NH-bridged Si dimer with F on the left atom and Br on the right
functional: GGA-PBE
E_strain + E_steric: 0.28 eV per dimer
E_ion: 5.24 eV

HO-Si(NH)-CH2-Si-OCH3 dimer configuration at an applied strain of −1%
functional: GGA-PBE
E_strain + E_steric: 1.34 eV per dimer
E_ion: 3.79 eV

surface with H–Si(NH)–S–Si–Cl dimers subjected to +0.5% strain
functional: GGA-PBE
E_strain + E_steric: 1.50 eV per dimer
E_ion: 5.34 eV

surface of HO–Si(O)(O)–NH–Si(O)–CH3 dimers strained by +0.5%
functional: GGA-PBE
E_strain + E_steric: 1.33 eV per dimer
E_ion: 4.29 eV

Br–Si–O–Si(NH)–NH2 dimers
functional: GGA-PBE
E_strain + E_steric: 0.78 eV per dimer

Cl–Si–Si–CH3 dimers at +1.5% strain
functional: GGA-PBE
E_strain + E_steric: 0.07 eV per dimer
E_ion: 4.75 eV

surface composed of H2N–Si–Si–OH dimers
functional: GGA-PBE
E_strain + E_steric: 0.07 eV per dimer
E_ion: 3.98 eV

H–Si–O–Si–OCH3 dimers at +2% strain
functional: GGA-PBE
E_strain + E_steric: -0.08 eV per dimer
E_ion: 4.02 eV